first intermediate in the cleavage of the Ta–O bond of the Ta2O5 cluster model TaO(OH)2-OTaO(OH)2 by HF2⁻ in water, 6 further explicit waters, etchant at 1 mol/L, a path on which the metal first binds the new group; at this point: with the bond whole and a new group other than water on the metal
functional: B3LYP-D4/C-PCM
tantalum–oxygen separation along the bond to the leaving group: 1.932 Å
Ta–F bond distance (new bond): 2.028 Å
new bond–leaving group bond angle: 86 deg

transition state for conversion of Ta(CH3O)4(NH2) and NH3 into Ta(CH3O)3(NH2)2 and CH3OH by homogeneous vapor-phase protonolysis, singlet-state reaction
functional: ωB97X-D3(BJ)
interatomic distance R(Ta-O) of the cleaving bond: 2.24 Å
Ta-O Mayer bond order (breaking bond): 0.46
interatomic distance R(H-N) of the cleaving bond: 1.36 Å
H-N Mayer bond order (breaking bond): 0.41
r_Ta–N (forming bond): 2.21 Å
forming-bond Ta-N Mayer BO: 0.70